compound	space group	system	method	remark	result	measured
VTaCSi	P-3m1, no. 164	neutral tantalum vacancy, supercell size: 32 atoms	MS0	-	density of states N(E) averaged over approximately EF ± 0.4 eV 0.396 states/eV per atom	-
TaRuRhGa	I-4m2	-	HSE06	-	density of states N(E) averaged over approximately EF ± 0.4 eV 0.221 states/eV per atom	-
VNi6In	P4/mmm, no. 123	-	rVV10	doubtful: the average over energy may be far from the value at the Fermi level itself, and can even change the other way	density of states N(E) averaged over approximately EF ± 0.4 eV 0.692 states/eV per atom	-
PtAlO4	I41md, no. 109	substitutional sulfur impurity at the oxygen site (next to 2 Al and 1 Pt), 1 of 16 replaced	r2SCAN+D3(BJ)	-	density of states N(E) averaged over approximately EF ± 0.4 eV 0.414 states/eV per atom	-
Sr3PtIn3Sn2	P-62m	-	TPSS	-	density of states N(E) averaged over approximately EF ± 0.4 eV 0.445 states/eV per atom	-
AlIn7P2Sb6	Pm, no. 6	-	PBEsol	-	density of states N(E) averaged over approximately EF ± 0.4 eV 0.073 states/eV per atom; mixing enthalpy with respect to R3m Al4PSb3 and R3m In4PSb3 14.79 meV/atom	-
Pd5Sn	C2/m	In substituting for Pd (site 3 of 3), 1 in 30	optB88-vdW	-	density of states N(E) averaged over approximately EF ± 0.4 eV 0.625 states/eV per atom	-
Sc6Te3SeS2	C2/m, no. 12	substitutional chlorine impurity at the sulfur site, 16.7% Cl doping	HSE06	-	density of states N(E) averaged over approximately EF ± 0.4 eV 0.236 states/eV per atom	-
Ca4FeMn2C5	C2/m, no. 12	-	PBEsol	-	density of states N(E) averaged over approximately EF ± 0.4 eV 0.596 states/eV per atom; spin polarization around the Fermi energy -45.48 %; shear modulus (VRH average) 35.95 GPa; VRH-averaged elastic modulus E 93.88 GPa; largest normal-mode wavenumber at the simulation cell's Brillouin-zone center 1562 cm^-1; maximum spin magnetic moment on a single atom 2.216 Bohr magnetons	-
MnFe6CoB4	Cmm2	neutral Co-on-Fe antisite (next to 4 B, 1 Co, 7 Fe and 3 Mn), 36-atom cell	HSE06	-	density of states N(E) averaged over approximately EF ± 0.4 eV 0.290 states/eV per atom; spin polarization around the Fermi energy -22.25 %; total spin magnetic moment of the cell 60.41 Bohr magnetons; maximum spin magnetic moment on a single atom 3.251 Bohr magnetons	-
Ru4Rh3Ni	P-6m2, no. 187	substitutional iron impurity at the rhodium site (next to 6 Rh and 6 Ru), 16.7% Fe doping	LDA	-	density of states N(E) averaged over approximately EF ± 0.4 eV 1.215 states/eV per atom	-
Cs2AgPbCl6	I4/m, no. 87	neutral silver-on-lead antisite, supercell size: 40 atoms	r²SCAN	-	density of states N(E) averaged over approximately EF ± 0.4 eV 0.210 states/eV per atom	-
Ca5SbP2	Fmmm, no. 69	substitutional tellurium impurity at the phosphorus site, 1 of 8 replaced	r²SCAN	-	density of states N(E) averaged over approximately EF ± 0.4 eV 0.274 states/eV per atom	-
Sr2AuZn4Al3	P-4m2, no. 115	-	PBEsol	-	density of states N(E) averaged over approximately EF ± 0.4 eV 0.433 states/eV per atom	-
Mo2C	P-31m	Mg substituting for Mo, 1 in 18	r2SCAN+rVV10	-	density of states N(E) averaged over approximately EF ± 0.4 eV 0.545 states/eV per atom	-
Pd2AuSnSb	P3m1, no. 156	neutral gold-on-antimony antisite, supercell size: 30 atoms	PBEsol	-	density of states N(E) averaged over approximately EF ± 0.4 eV 0.361 states/eV per atom	-
Co7NiSiGe3	Pm, no. 6	-	PBEsol	-	density of states N(E) averaged over approximately EF ± 0.4 eV 1.012 states/eV per atom; spin polarization around the Fermi energy -14.28 %; maximum spin magnetic moment on a single atom 0.487 Bohr magnetons	-
Sr4In2Au6Sn3Ge5	Fmm2, no. 42	-	r2SCAN+SOC	-	density of states N(E) averaged over approximately EF ± 0.4 eV 0.265 states/eV per atom	-
HfMoCr4	F-43m, no. 216	neutral chromium vacancy, supercell size: 24 atoms	AM05	-	density of states N(E) averaged over approximately EF ± 0.4 eV 0.998 states/eV per atom	-
Fe2Pt5Ge	Pbam	Al substituting for Ge, 1 in 4	r²SCAN	-	density of states N(E) averaged over approximately EF ± 0.4 eV 0.701 states/eV per atom; total spin magnetic moment of the cell 0.000 Bohr magnetons; maximum spin magnetic moment on a single atom 3.366 Bohr magnetons	-
tau-manganese aluminum	P4/mmm, no. 123	-	WC	-	density of states N(E) averaged over approximately EF ± 0.4 eV 0.581 states/eV per atom; spin polarization around the Fermi energy -42.11 %; maximum spin magnetic moment on a single atom 2.306 Bohr magnetons	MnAl (τ, P4/mmm): ordered moment = 1.94 μB (for Mn)
La3Ir8In	Cm, no. 8	substitutional ruthenium impurity at the iridium site (site 2 of 4), 1 of 24 replaced	r²SCAN	-	density of states N(E) averaged over approximately EF ± 0.4 eV 0.860 states/eV per atom	-
Nb4InSiC2	P-6m2, no. 187	neutral niobium-on-indium antisite, supercell size: 32 atoms	optB88-vdW	-	density of states N(E) averaged over approximately EF ± 0.4 eV 0.462 states/eV per atom	-
SrCa3Mg4	P4/mmm	Zr substituting for Ca (site 1 of 3), 8.33% Zr	HSE12s	-	density of states N(E) averaged over approximately EF ± 0.4 eV 0.711 states/eV per atom	-
NaRuO3	C2/m	-	N12	-	density of states N(E) averaged over approximately EF ± 0.4 eV 0.521 states/eV per atom	-
Nb3V2CN4	P3m1, no. 156	neutral nitrogen vacancy (site 2 of 4), supercell size: 40 atoms	HSE06	-	density of states N(E) averaged over approximately EF ± 0.4 eV 0.237 states/eV per atom	-
Ni2InSn	Pmm2, no. 25	neutral tin vacancy (site 3 of 3), supercell size: 24 atoms	HSE06	-	density of states N(E) averaged over approximately EF ± 0.4 eV 0.410 states/eV per atom	-
HfNb2MoO6	R3	-	PBEsol	-	density of states N(E) averaged over approximately EF ± 0.4 eV 0.582 states/eV per atom	-
CoNiCu2	P-6m2, no. 187	substitutional gold impurity at the nickel site, 1 of 9 replaced	SOGGA	-	density of states N(E) averaged over approximately EF ± 0.4 eV 0.978 states/eV per atom; spin polarization around the Fermi energy -48.11 %; total spin magnetic moment of the cell 15.61 Bohr magnetons; maximum spin magnetic moment on a single atom 1.573 Bohr magnetons	-
MoAl12	Im-3, no. 204	substitutional vanadium impurity at the molybdenum site, 1 of 4 replaced	r2SCAN+SOC	doubtful	density of states N(E) averaged over approximately EF ± 0.4 eV 0.350 states/eV per atom	-
Ti8PbO9	R3m, no. 160	near pair	HSE06	-	density of states N(E) averaged over approximately EF ± 0.4 eV 0.206 states/eV per atom	-
Ru4IrCo9	P3m1, no. 156	substitutional manganese impurity at the cobalt site (site 2 of 9), 2.78% Mn doping	r²SCAN	-	density of states N(E) averaged over approximately EF ± 0.4 eV 0.971 states/eV per atom; spin polarization around the Fermi energy -32.02 %; total spin magnetic moment of the cell 63.09 Bohr magnetons; maximum spin magnetic moment on a single atom 3.359 Bohr magnetons	-